Compound, Space group, System, Method, Remark, Result
OH⁻-mediated Si–N bond scission in the SiCN model cluster SiF3-N(CH3)2 in water, -, "3 further explicit waters, etchant at 1 mol/L, associative path", ωB97M-V/SMD//B3LYP-D4, this method missed its lab check; ωB97M-V's Si-N barriers are far below those from measured etch rates, "Gibbs energy barrier at 25 °C (largest rise from the reactants or any minimum reached first) 42.6 kJ/mol; log10 of the Eyring rate per bond in s⁻¹ (25 °C, 1 mol/L of etchant) 5.3; log10 of the second-order Eyring rate constant per bond in L mol⁻¹ s⁻¹ (25 °C, dilute limit) 5.3"
pristine NiAl(110), -, "ordered monolayer of the phosphonic acid C11H23O3P (R-PO(OH)2 → RPO3H* + ½ H2, R = undec-10-enyl), 4.33 molecules per nm², 1 per cell", r2SCAN+rVV10 on rev-vdW-DF2 geometries, this kind of calculation missed its lab check; such changes were mostly too negative, change in work function on coating -1.72 eV
h-boron nitride, -, "complex of an O substitutional on N and an O substitutional on N, at the measured lattice, charge -1, spin 1/2, about C1 symmetry, nucleus: O with 2 B at 1.37 Å, part of the defect, 2.56 Å from the atom with the most spin", r2SCAN on HSE06 geometries, -, net spin on the atom (in its Voronoi cell) 0.007 electrons
bare (100)-oriented silicon surface with asymmetric dimers in a primitive (2×2) pattern, -, "C atom (bonded to 3 C and N; C-C 1.52 to 1.53 Å, C-N 1.55 Å) of intact adsorbed SiH2(NHtBu)2, coverage 0.42 per nm²", r2SCAN+rVV10, "at best metastable, as a reacted form is lower", height above the adsorbate-free surface's top heavy atom 2.8 Å
HfSiO4, I41/amd, "F on O's site next to a vacancy of O, charge -1, atom: F with 2 Hf at 2.06 to 2.21 Å, 1 O at 2.38 Å and 1 Si at 2.59 Å, part of the defect", DFT-r2SCAN, -, Bader charge of F (ground state) -0.77 e
YF3(010), -, "ligand transfer F* + HCl → Cl* + HF, which hands Cl to a top Y atom (originally bonded to 8 F), 1.66 nm² cell", transition-state theory on RPBE//r2SCAN+rVV10, r2SCAN+rVV10 missed its lab check on barriers; a lower path may exist, "log10 of the rate of crossing the barrier in s⁻¹ (from the gas at 1 Torr, per free site, 150 °C) -5.0; log10 of the rate of crossing the barrier in s⁻¹ (from the gas at 1 Torr, per free site, 250 °C) -3.7; log10 of the rate of crossing the barrier in s⁻¹ (from the gas at 1 Torr, per free site, 350 °C) -2.7"
InF3(01-12), -, "reaction In* + 3 F* + 2 CH3SH(g) → In vacancy + InF(SCH3)2(g) + 2 HF(g) at a top In atom (originally bonded to 6 F), 1.17 nm² cell", RPBE//r2SCAN+rVV10, r2SCAN+rVV10 missed its lab check on which materials etch, overall reaction energy per atom removed 2.63 eV
bond scission SiH3Cl* → SiH2Cl* + H* on Ru/Si-terminated CsCl-structure RuSi(110) bearing 3.1 coadsorbed PF3 per nm², -, 0.97 nm² cell, harmonic transition-state theory on r2SCAN+rVV10//rev-vdW-DF2, the same calculation in rev-vdW-DF2 missed its lab check on clean surfaces' barriers; it may split as it lands, log10 of the forward rate constant in s⁻¹ (200 °C) 11.0; log10 of the forward rate constant in s⁻¹ (300 °C) 11.4; log10 of the forward rate constant in s⁻¹ (400 °C) 11.7
amorphous In-Ga-Zn oxide (In:Ga:Zn = 1:4:1), -, "Ga atom (bonded to 5 O; 3.64 Å from the defect) (the higher in coupling of 2 such) at interstitial H (charge +1; as a hydroxyl; nearest metals Ga at 2.4 Å, Ga at 2.4 Å, Ga at 2.8 Å, Zn at 2.9 Å and Ga at 3.0 Å)", LAK on r2SCAN geometries, such values missed their lab check; a learned potential made the glass, quadrupole coupling C_Q of ⁷¹Ga -7.6 MHz
rhombohedral LaAlO3, R-3c, "Hf on Al's site next to Sr on La's site, in its lowest form at each charge", HSEsol, "rough, as the host's stress is far from linear; the supercell may bias an open shell's anisotropy; not checked against measurements", "lowest principal value of the elastic dipole (positive if it expands the crystal) (charge +1, Fermi level at the valence band top) 17.6 eV; middle principal value of the elastic dipole (positive if it expands the crystal) (charge +1, Fermi level at the valence band top) 21.6 eV; highest principal value of the elastic dipole (positive if it expands the crystal) (charge +1, Fermi level at the valence band top) 24.5 eV"
Ru(PF3)5* → Ru(PF3)4* + PF3* on Ru(0001) precovered with 5.0 O atoms/nm², -, 1.59 nm² cell, harmonic transition-state theory on RPBE//rev-vdW-DF2, "the barrier may be too high, as the path starts above the reactants' lowest state; may be too fast, as any rise to the separated fragments isn't counted; further bonds break past the saddle; the reactant is unbound in this method, so this means little", log10 of the forward rate constant in s⁻¹ (200 °C) -21.6; log10 of the forward rate constant in s⁻¹ (300 °C) -15.7; log10 of the forward rate constant in s⁻¹ (400 °C) -11.5
"single hafnium adatom at an A-type step, with its square microfacet, on Pd(111)", -, -, transition-state theory on r2SCAN+rVV10 with PBEsol's prefactor, "this method missed its lab check on barriers; the adatom is metastable, as it's lower once it enters or rearranges the surface; the slab's magnetism may be an artefact; only a scale, as the barrier is under 3 kT", rate per path of hopping on the terrace (25 °C) 2.1e+11 s⁻¹; rate per path of hopping on the terrace (100 °C) 3.4e+11 s⁻¹; rate per path of hopping on the terrace (250 °C) 5.8e+11 s⁻¹; rate per path of hopping on the terrace (400 °C) 7.9e+11 s⁻¹